Simulation summary

formula, space group, theory, result
Sc3Au2Al2Zn2, Cm, HSE06, theoretical band-gap energy 0.00 eV
C6H17SbN2O5, #2, rVV10, cell volume per atom 8.7 Å3/atom
InB4N5, #82, PBEsol, mh* (harmonic average over directions) 0.988 m0; arithmetic mean of the Voigt and Reuss shear moduli 218.2 GPa; Young's modulus E in the Hill approximation 528.3 GPa; c11 563.8 GPa; c12 145.7 GPa
La4GePTe2, #65, r2SCAN, cell volume per atom 31.9 Å3/atom